Simulation summary

amorphous InGaZnO4 of low density (5.24 g/cm³), In atom (bonded to 5 O; 3.63 Å from the defect) at interstitial H (charge -1; as H on metal; nearest metals Zn at 1.7 Å, Zn at 1.8 Å, Ga at 3.3 Å, In at 3.5 Å and In at 3.6 Å) by LAK on r2SCAN geometries (remark: such values missed their lab check, which had only other elements; a learned potential made the glass; usually not the lowest form at this charge; includes a lasting rearrangement of the glass) -> ¹¹⁵In quadrupolar coupling constant C_Q -333 MHz